Simulation summary

## Ca$_{4}$TiN$_{4}$ [P$\bar{1}$, no. 2], Ta incorporated on the Ti sublattice (Ta$_{\mathrm{Ti}}$), 1 in 4
r²SCAN results
substitution energy: 0.78 eV

## magnesium boron nitride [P6$_{3}$/mmc, no. 194], Au incorporated on the B sublattice (Au$_{\mathrm{B}}$), 1 in 6
MACE-MPA-0 (machine-learned potential) results
substitution energy: 3.84 eV

## zircon-type ScVO4 [I41/amd], Pt substituting for Sc, 1 in 6
LDA results
remark: doubtful: it includes the strain energy of another functional's geometry
substitution energy: 10.88 eV

## CrAlF$_{6}$ [P$\bar{3}$1c, no. 163], In incorporated on the Al sublattice (In$_{\mathrm{Al}}$), 1 in 6
HSE06 results
remark: doubtful: it includes the strain energy of another functional's geometry
substitution energy: 4.57 eV

## Hf2Nb2CN3 [P4/mmm], Zr substituting for Hf (next to 6 N), 1 in 8
r²SCAN results
remark: doubtful
substitution energy: -0.12 eV

## ordered In$_{0.375}$Al$_{0.625}$P$_{0.125}$As$_{0.875}$ [Cm, no. 8], Zn incorporated on the Al sublattice (Zn$_{\mathrm{Al}}$) (site 2 of 5), 1 in 15
GGA-PBEsol results
substitution energy: 0.99 eV

## SnGe$_{8}$Si$_{3}$ [P3m1, no. 156], P incorporated on the Ge sublattice (P$_{\mathrm{Ge}}$) (site 1 of 8), 1 in 32
LDA results
remark: doubtful: it includes the strain energy of another functional's geometry
substitution energy: 0.32 eV

## PtCu3 [Pm-3m], Y substituting for Pt, 1 in 8
PET-OMat-S (machine-learned potential) results
substitution energy: 0.61 eV

## Co$_{2}$HfSi$_{2}$ [I4/mmm, no. 139], In incorporated on the Si sublattice (In$_{\mathrm{Si}}$), 1 in 10
HSE06 results
substitution energy: 3.30 eV

## silver tetracyanoborate [P$\bar{4}$3m, no. 215], Y incorporated on the Ag sublattice (Y$_{\mathrm{Ag}}$), 1 in 4
PET-OMat-S+D3(BJ) (machine-learned potential) results
substitution energy: -4.44 eV

## RbZn$_{2}$BO$_{3}$Br$_{2}$ [R32, no. 155], Cl incorporated on the Br sublattice (Cl$_{\mathrm{Br}}$), 1 in 8
MACE-MPA-0 (machine-learned potential) results
substitution energy: -0.39 eV

## CdAs$_{4}$ [P2$_{1}$/c, no. 14], Pb incorporated on the As sublattice (Pb$_{\mathrm{As}}$) (4-fold site), 1 in 24
r²SCAN results
substitution energy: 0.66 eV

## α-tellurium dioxide, Ru incorporated on the Te sublattice (Ru$_{\mathrm{Te}}$), 1 in 8
r2SCAN+rVV10 results
remark: doubtful: it includes the strain energy of another functional's geometry
substitution energy: 1.50 eV

## Al$_{2}$Ge$_{2}$O$_{7}$ [P2$_{1}$/m, no. 11], Sb incorporated on the Ge sublattice (Sb$_{\mathrm{Ge}}$) (site 1 of 2), 1 in 8
r2SCAN+rVV10 results
substitution energy: 2.71 eV

## SbTeSe [C2/m], Pb substituting for Sb, 1 in 12
LDA results
remark: doubtful: it includes the strain energy of another functional's geometry
substitution energy: -0.02 eV

## Ba$_{2}$Ag$_{3}$GaSn$_{4}$ [P$\bar{4}$m2, no. 115], In incorporated on the Ag sublattice (In$_{\mathrm{Ag}}$) (4-fold site), 1 in 12
r²SCAN results
substitution energy: -0.36 eV